DFT results

Compound & Space group & Case & Method & Result \\
\hline
Au2Pd7 & P-31m & - & PBEsol+DMFT & maximum PM-phase persistent d-shell moment 0.118 μ_B; maximum equal-time d-shell moment 0.704 μ_B; quasiparticle mass enhancement 1.221 \\
Sn2Mn3S3Se2 & R3m & on the lattice of Sn2Cd3S3Se2 & PBEsol+DMFT & maximum PM-phase persistent d-shell moment 4.524 μ_B; maximum equal-time d-shell moment 4.566 μ_B \\
Cu4Ag2Ni & R3m & - & PBEsol+DMFT & maximum PM-phase persistent d-shell moment 0.291 μ_B; maximum equal-time d-shell moment 1.008 μ_B; quasiparticle mass enhancement 1.629 \\
Hf2TiCrN4 & Imma & Imma order with 46% unlike pairs & PBEsol+DMFT & maximum PM-phase persistent d-shell moment 1.567 μ_B; maximum equal-time d-shell moment 2.257 μ_B; quasiparticle mass enhancement 3.027 \\
Ni6IrFe & P4/mmm & - & PBEsol+DMFT & maximum PM-phase persistent d-shell moment 2.579 μ_B; maximum equal-time d-shell moment 2.779 μ_B \\
VBAsO & P4/nmm & - & PBEsol+DMFT & maximum PM-phase persistent d-shell moment 2.570 μ_B; maximum equal-time d-shell moment 2.747 μ_B \\
BaVBr6 & R-3 & - & PBEsol+DMFT & maximum PM-phase persistent d-shell moment 1.156 μ_B; maximum equal-time d-shell moment 1.808 μ_B; quasiparticle mass enhancement 2.970 \\
manganese ditelluride & R-3m & -2.4% biaxial strain in (0001), no Poisson relaxation & PBEsol+DMFT & maximum PM-phase persistent d-shell moment 2.927 μ_B; maximum equal-time d-shell moment 3.197 μ_B \\
Ni5Pt3 & I-4m2 & - & PBEsol+DMFT & maximum PM-phase persistent d-shell moment 0.333 μ_B; maximum equal-time d-shell moment 1.060 μ_B; quasiparticle mass enhancement 1.886 \\
Ru2TiTa & P4/mmm & - & PBEsol+DMFT & maximum PM-phase persistent d-shell moment 0.135 μ_B; maximum equal-time d-shell moment 1.567 μ_B; quasiparticle mass enhancement 1.148 \\
SnB2VO6 & R-3 & uniaxial strain ε = -0.8% along [0001] & PBEsol+DMFT & maximum PM-phase persistent d-shell moment 0.995 μ_B; maximum equal-time d-shell moment 1.527 μ_B \\
MnCd2PN4 & Fmm2 & - & PBEsol+DMFT & maximum PM-phase persistent d-shell moment 3.913 μ_B; maximum equal-time d-shell moment 4.021 μ_B \\
CoPt2Ni8 & C2/m & - & PBEsol+DMFT & maximum PM-phase persistent d-shell moment 1.466 μ_B; maximum equal-time d-shell moment 1.826 μ_B; quasiparticle mass enhancement 2.569 \\
Ni4FeRu & Pmmm & - & PBEsol+DMFT & maximum PM-phase persistent d-shell moment 2.365 μ_B; maximum equal-time d-shell moment 2.656 μ_B \\
Ir2FeIn & Fm-3m & - & PBEsol+DMFT & maximum PM-phase persistent d-shell moment 2.965 μ_B; maximum equal-time d-shell moment 3.091 μ_B \\
SnCoLa5 & P4/mmm & - & PBEsol+DMFT & maximum PM-phase persistent d-shell moment 0.262 μ_B; maximum equal-time d-shell moment 1.510 μ_B; quasiparticle mass enhancement 1.077 \\
V5S4Se6 & P3m1 & - & PBEsol+DMFT & maximum PM-phase persistent d-shell moment 0.498 μ_B; maximum equal-time d-shell moment 1.890 μ_B; quasiparticle mass enhancement 1.469 \\
SiMnSe4 & C2/m & +1% biaxial strain in (100), no Poisson relaxation & PBEsol+DMFT & maximum PM-phase persistent d-shell moment 3.166 μ_B; maximum equal-time d-shell moment 3.398 μ_B \\
AuMo2Se4 & Fd-3m & cell parameters taken from Cr2AuSe4 & PBEsol+DMFT & maximum PM-phase persistent d-shell moment 1.768 μ_B; maximum equal-time d-shell moment 2.416 μ_B \\
Co2Ta & I4/mmm & - & PBEsol+DMFT & maximum PM-phase persistent d-shell moment 0.800 μ_B; maximum equal-time d-shell moment 1.572 μ_B; quasiparticle mass enhancement 2.518 \\
ZnPt6Fe & P4/mmm & - & PBEsol+DMFT & maximum PM-phase persistent d-shell moment 2.827 μ_B; maximum equal-time d-shell moment 2.985 μ_B \\
A15 trivanadium silicide & Pm-3n & - & PBEsol+DMFT & maximum PM-phase persistent d-shell moment 0.286 μ_B; maximum equal-time d-shell moment 1.871 μ_B; quasiparticle mass enhancement 1.293 \\
Al5CoTi2 & P4/mmm & under 3 GPa & PBEsol+DMFT & maximum PM-phase persistent d-shell moment 0.459 μ_B; maximum equal-time d-shell moment 1.647 μ_B; quasiparticle mass enhancement 1.424 \\
CoAg6Al & P4/mmm & +2.25% biaxial strain in the (001) plane, other dimensions held & PBEsol+DMFT & maximum PM-phase persistent d-shell moment 1.804 μ_B; maximum equal-time d-shell moment 1.921 μ_B \\
manganese(III) sulfide & R-3c & under 3 GPa & PBEsol+DMFT & maximum PM-phase persistent d-shell moment 1.829 μ_B; maximum equal-time d-shell moment 2.509 μ_B; quasiparticle mass enhancement 3.878 \\
AlTi4N4 & I4/m & - & PBEsol+DMFT & maximum PM-phase persistent d-shell moment 0.108 μ_B; maximum equal-time d-shell moment 1.482 μ_B; quasiparticle mass enhancement 1.191 \\
Fe2Sr2NaN3 & C2/c & uniaxial strain ε = -3% along [100] & PBEsol+DMFT & maximum PM-phase persistent d-shell moment 2.451 μ_B; maximum equal-time d-shell moment 2.750 μ_B \\
Co3Ag3Mo2 & Amm2 & uniaxial strain ε = -1.5% along [010] & PBEsol+DMFT & maximum PM-phase persistent d-shell moment 0.352 μ_B; maximum equal-time d-shell moment 1.874 μ_B; quasiparticle mass enhancement 1.432 \\
Pt3Fe & Cmcm & cell parameters taken from FeIr3 & PBEsol+DMFT & maximum PM-phase persistent d-shell moment 2.689 μ_B; maximum equal-time d-shell moment 2.882 μ_B \\
D019 GaFe3 & - & uniaxial strain ε = -1% along [0001] & PBEsol+DMFT & maximum PM-phase persistent d-shell moment 1.441 μ_B; maximum equal-time d-shell moment 2.172 μ_B; quasiparticle mass enhancement 3.697 \\
Ga3Co4V & I4/mmm & - & PBEsol+DMFT & maximum PM-phase persistent d-shell moment 0.380 μ_B; maximum equal-time d-shell moment 1.783 μ_B; quasiparticle mass enhancement 1.692 \\
BaTiSe3 & I4/mcm & on the lattice of BaZrSe3 & PBEsol+DMFT & maximum PM-phase persistent d-shell moment 0.000 μ_B; maximum equal-time d-shell moment 1.480 μ_B \\